the RPA on parting layers (on PBEsol's orbitals, with r²SCAN+rVV10's spacing and relaxation) run on Ca3Bi2Te6 (space group R-3m) finished: RPA interlayer binding energy = 17.0 meV/Å²
r2SCAN meta-GGA run on Hf2ScSb (space group Cmcm, orthorhombic) finished: crystallographic density D_x = 9.47 g/cm^3, decomposition energy ΔE_d (compound minus competing phases) = -34 meV atom⁻¹, cohesive energy (E_coh) = 5.43 eV per atom, density of states at the Fermi level = 0.76 per eV per atom
r2SCAN meta-GGA run on Pt3Cu4Zn (space group Immm) finished: shear elastic modulus = 59 GPa, Young modulus = 161 GPa
r2SCAN meta-GGA run on Ta5Sb4 (space group I4/m) finished: formation energy per atom = -0.21 eV per atom
r2SCAN meta-GGA run on Ti4O5 (space group I4/m, tetragonal) finished: cell volume per atom = 10.1 Å³/atom
derived from HSE06, and from the study of self-trapping (r²SCAN, with the carrier's self-interaction removed), with any spin-orbit correction run on indium orthoniobate (space group C2/m, monoclinic) finished: calculated conduction band minimum relative to the small hole polaron level, with any spin-orbit correction to E_g = 3.29 eV
r²SCAN+rVV10 run on Ga2BaTe2Se2 (space group Cccm, orthorhombic) finished: bulk modulus = 29 GPa
HSE06 hybrid DFT run on PdSi26C27 (space group F-43m, cubic) finished: calculated VBM–CBM gap = 0.00 eV